Computed values

An O atom (bonded to 3 In and 1 Zn at 2.02 to 2.16 Å) in amorphous indium gallium zinc oxide with an atomic ratio of In:Ga:Zn = 10:1:1 (non-defective cell, melt-quench realization 6) was studied in r2SCAN with semicore states (remark: such values missed their lab check; a learned potential made the glass; the sign means little, as η is near 1), where its C_Q(¹⁷O) equals -1.18 MHz.

Within rev-vdW-DF2, the band of the antisymmetric N-C stretch of CH3 bonded to N (3 modes per cell) at the reacting site after the step Mg-O-H* + Hf(NMe2)4 → Mg-O-Hf(NMe2)3* + HNMe2 (earlier: MgCp2 binds at O-H and loses Cp as CpH, then H2O replaces the grafted group's Cp with OH, releasing CpH) on α-cristobalite SiO2(101) surface with 4.9 single silanol groups per nm² (1.6 nm² supercell) (remark: such values missed their lab check in r2SCAN+rVV10; the product may have lower forms) is found to have a harmonic vibrational frequency (intensity-weighted average) of 1139 cm-1.

Within r²SCAN, C_O with added H near the a-SiO2/a-InGaZnO4 interface (2.5 Å into the a-InGaZnO4 from interface 2) (remark: one site in one model; a metastable level in HSE06; the glass itself may hold the carrier; includes a wider rearrangement of the stack; an unsure charge correction; the same calculation in HSE06 missed its lab check) is found to have a (+4/+3) charge transition level above the a-InGaZnO4 VBM of 0.96 eV.

Within r²SCAN, MgZnO2 (Pmc21) with 6.25% of the Zn sites occupied by Ga (1.3×10²¹ cm⁻³) (atomically ordered alloy, neutral dopants on a regular lattice, r2SCAN cell of the dopant-free crystal, SOC off) (remark: not checked against measurements) is found to have a Fermi energy above the conduction band edge for jellium doping of the pure host to the same electron density of 1.101 eV.

aqueous-phase Si–O bond cleavage by H2O in a Si(CH3)F2-OSiH3 cluster model of low-k organosilicate glass (+3 explicit H2O, pure H2O, associative) was studied in ωB97M-V/SMD//B3LYP-D4 (remark: this method missed its lab check), where its ΔGRC relative to isolated reactants (T = 25 °C) equals 22.7 kJ/mol, its ΔG‡(TS1) vs. separated reactants (Si–O formation, 25 °C) equals 43.8 kJ/mol, its ΔG of the adduct intermediate with respect to the separate reactants at 25 °C equals 42.1 kJ/mol, its Gibbs energy change from the separated reactants to transition state 2 (Si–O bond scission accompanied by 3 hydrogen transfers) at 25 °C equals 73.8 kJ/mol and its product-complex free energy at 25 °C, referenced to the free reactants equals 29.5 kJ/mol.

The reaction Si-O + H2S → Si-SH + H-O of one molecule with one Si-O bond in porous OSG low-k dielectric (SiCOH) with Si:CH3 = 3:2 (represented by Si27C18O45H54) (one typical bond, r = 1.63 Å, θ(Si–O–Si) = 143°, nearest neighbors of attacked Si: 3 O and 1 C, of leaving O: 2 Si) was studied in transition-state theory on r2SCAN+rVV10 (remark: not checked against measurements; the glass is a bond-switching model; rough, as the saddle's unstable mode wasn't resolved; no tunnelling or back reaction), where its pre-exponential factor including the ZPE term at 25 °C (log10 of the value in s⁻¹) equals 9.9, its log10(k/s⁻¹) at 400 °C, with the molecule already next to the bond equals -7.2, its log10 of the rate in s⁻¹, normalized per bond, at the equilibrium gas loading for 1 bar and 400 °C equals -11.1, its pre-exponential factor including the ZPE term at 400 °C (log10 of the value in s⁻¹) equals 10.2, its log10(k/s⁻¹) at 900 °C, with the molecule already next to the bond equals 0.3 and its log10 of the rate in s⁻¹, normalized per bond, at the equilibrium gas loading for 1 bar and 900 °C equals -4.3.

Within RPBE ΔSCF on r2SCAN+rVV10 geometries, a Si atom (in a molecule with no bond to the surface; bonded to 3 H and N) of intact adsorbed SiH3(NiPr2) on bare Ir(111) (coverage 0.98 per nm²) (remark: not checked against measurements; at best metastable, as a reacted form is lower; the hole is probably overscreened in this small cell) is found to have a Si 2p3/2 CLS (reference: Si bonded to 3 H and N in SiH3(NiPr2) gas, WF of the adsorbate-free surface added) of -0.37 eV.

Within r²SCAN, the (Li_i–Cu_Ga) defect complex in GaAs (gallium(III) arsenide) (minimum-energy configuration at every charge state) is found to have a charge-state transition level (−/0) referenced to the VBM of 0.11 eV, a pressure coefficient of ε(0/-1) − EV of -1 meV/GPa and a d[EC − ε(0/-1)]/dP of 111 meV/GPa.

Be on C's site next to Be on C's site in C (space group Fd-3m) (charge 0, spin 1, about C3v symmetry, nucleus: Be with 3 C at 1.77 Å and 1 Be at 1.86 Å, part of the defect, 1.77 Å from the atom with the most spin) was studied in HSE06, where its smallest-magnitude principal ⁹Be hyperfine value equals 6.82 MHz, its principal hyperfine value of Be-9, middle in magnitude equals 6.82 MHz and its ⁹Be hyperfine eigenvalue with the largest magnitude equals 10.2 MHz.

Within HSE06+rVV10 on r2SCAN+rVV10 geometries, one gallium atom on free-standing monolayer 1H-WSe2 with a vacancy of one tungsten and three of its selenium neighbours (cut from the upper face) (remark: not checked against measurements; a trap on the path costs more to leave; from below, a trap on the path costs more to leave; leaving the opening costs more) is found to have an out-of-plane diffusion barrier across the sheet from the top side, from the landing site of 0.35 eV and an energy barrier for penetration through the sheet from below, measured from the landing site of 0.22 eV.

Within r2SCAN-D4//ωB97X-D3(BJ), the gas-phase abstraction Sc(Me-amd)Cp2 + OH → Sc(CH3NC(CH2)NCH3)Cp2 + H2O (Me-amd: N,N'-dimethylacetamidinate) (remark: the same calculation in ωB97M-V missed its lab check on activation energies) is found to have a H(TS) − H(separated reactants) at 298 K on the doublet (S = 1/2) surface of -33.0 kJ/mol.

Within HSE06, the (H_i–Sc_Al) defect complex in AlN (aluminum nitride) (charge 0, spin 1/2, about Cs symmetry, nucleus: N with 4 Al at 1.89 to 1.93 Å and 1 H at 2.09 Å, 2.09 Å from the atom with the most spin, mean of 2 alike) (remark: this charge is never the stable one) is found to have an a_iso(¹⁴N) of 12.1 MHz, an axial part b of the ¹⁴N hyperfine interaction (A∥ = a_iso + 2b) of 3.81 MHz, a CQ(¹⁴N) of 0.24 MHz, an asymmetry of the EFG tensor of 0.33, a Voronoi spin population of the atom of 0.068 electrons and a s-orbital spin population in the atom's PAW sphere of 0.005 electrons.